{"formula": "WRuCu2", "sg": "I4/mmm", "xc": "MACE-MPA-0 (machine-learned potential)", "bulk elastic modulus [GPa]": 237}
{"formula": "Nb3AsP2", "sg": "Fdd2", "xc": "GAM", "bulk elastic modulus [GPa]": 184}
{"formula": "La2InGe", "sg": "Amm2", "xc": "DFT-PBEsol", "bulk elastic modulus [GPa]": 58}
{"formula": "SnSi5C4Ge2", "sg": "P3m1", "xc": "DFT-PBEsol", "bulk elastic modulus [GPa]": 129}
{"formula": "Y3OsZn2", "sg": "P4/mmm", "xc": "DFT-HSE06", "bulk elastic modulus [GPa]": 77}
{"formula": "Ag4SiGeS6", "sg": "Cm", "xc": "DFT-PBEsol", "remark": "doubtful: it relaxed to a cell whose proportions differ from the given one's by over 8%", "bulk elastic modulus [GPa]": 64}
{"formula": "ZrV4Mo", "sg": "F-43m", "xc": "DFT-PBEsol", "bulk elastic modulus [GPa]": 189}
{"formula": "TiTaN2", "sg": "Pmmn", "xc": "PET-OMat-S (machine-learned potential)", "bulk elastic modulus [GPa]": 292}
{"formula": "V2TiSiC4", "sg": "P3m1", "xc": "DFT-PBEsol", "bulk elastic modulus [GPa]": 203}
{"formula": "MgCdHgTe3", "sg": "Imm2", "xc": "DFT-PBEsol", "bulk elastic modulus [GPa]": 40}
{"formula": "Ti5Pt3", "sg": "P-4m2", "xc": "PET-OMat-S (machine-learned potential)", "bulk elastic modulus [GPa]": 179}
{"formula": "SrPt2GeAl", "sg": "I-4m2", "xc": "MACE-MPA-0 (machine-learned potential)", "bulk elastic modulus [GPa]": 86}
{"formula": "Mg2GaSbN4", "sg": "Pmn2_1", "xc": "DFT-PBEsol", "bulk elastic modulus [GPa]": 137}
{"formula": "Ti6RuTe2", "sg": "P-62m", "xc": "PET-OMat-S (machine-learned potential)", "bulk elastic modulus [GPa]": 113}
{"formula": "Ca2Pb3Bi2O2", "sg": "P-4m2", "xc": "DFT-PBEsol", "bulk elastic modulus [GPa]": 53}
{"formula": "AlN", "sg": "R3m", "xc": "DFT-PBEsol", "bulk elastic modulus [GPa]": 202, "expt.": "AlN (wurtzite, P63mc): bulk modulus 210.4 GPa (derived from measured elastic constants)"}
{"formula": "Cs2AuSb", "sg": "Cmcm", "xc": "DFT-PBEsol", "bulk elastic modulus [GPa]": 14}
{"formula": "RbBe2F5", "sg": "C2", "xc": "DFT-PBEsol", "bulk elastic modulus [GPa]": 18}
{"formula": "MgPdGa", "sg": "P-6m2", "xc": "PET-OMat-S (machine-learned potential)", "bulk elastic modulus [GPa]": 88}
{"formula": "ScCuSe2", "sg": "C2/m", "xc": "DFT-r2SCAN", "bulk elastic modulus [GPa]": 62}
{"formula": "MgCd2Zn3Se6", "sg": "P3m1", "xc": "MACE-MPA-0 (machine-learned potential)", "bulk elastic modulus [GPa]": 47}
{"formula": "Ti3LiAl2", "sg": "Cmmm", "xc": "PET-OMAD-S (machine-learned potential)", "bulk elastic modulus [GPa]": 84}
{"formula": "KTaN2", "sg": "I-42d", "xc": "DFT-PBEsol", "bulk elastic modulus [GPa]": 57}
{"formula": "V2Co", "sg": "Fmmm", "xc": "PET-OMat-S (machine-learned potential)", "remark": "doubtful: it relaxed to a cell whose proportions differ from the given one's by over 8%", "bulk elastic modulus [GPa]": 190}